Calculated properties

Within r2SCAN meta-GGA, monoclinic ordered Hg₀.₅Cd₀.₅O (#12) is found to have a ρ_calc of 8.83 g/cm³.

Within r2SCAN meta-GGA, monoclinic KSmP₂S₇ (#14) is found to have an average Bader volume per K atom of 22.8 Å^3, an average Bader volume per Sm atom of 17.8 Å^3, an average Bader volume per P atom of 10.0 Å^3 and an average Bader volume per S atom of 30.3 Å^3.

Within r2SCAN meta-GGA, cubic CrFe₄Pd (#216) is found to have a mean atomic volume of 13.0 Å³ per atom.

BaYb6Si7O24 (P21/m) was studied in r2SCAN meta-GGA, where its electron m* (∥ c) equals 40 mₑ.

Within r2SCAN meta-GGA, La2Rh2Ga (Immm) is found to have a bulk resistivity times mean free path along the axis where the product is largest of 22.3 ×10⁻¹⁶ Ω m².

Within r²SCAN+rVV10, monoclinic C₁₀H₈AgN₃O₂ (#13) is found to have an Ag 4d orbital occupancy per atom of 9.8, a barycentre of the filled part of the Ag 4d band referenced to the valence band edge E_v of -2.70 eV, a C 2p orbital occupancy per atom of 2.6, a barycentre of the filled part of the C 2p band referenced to the valence band edge E_v of -6.33 eV, an O 2p orbital occupancy per atom of 4.5 and a barycentre of the filled part of the O 2p band referenced to the valence band edge E_v of -4.76 eV.

orthorhombic Sc₆IrZn₅ (#65) was studied in r2SCAN meta-GGA, where its CIE L* equals 75, its CIE a* equals 0.00, its yellowness (b*) equals 5 and its C*_ab equals 5.

Eu4Bi2O (I4/mmm) was studied in r²SCAN+rVV10, where its real part ε_1 of the complex permittivity for 633 nm light equals 8.8 and its imaginary part of the dielectric constant at a wavelength of 633 nm equals 5.7.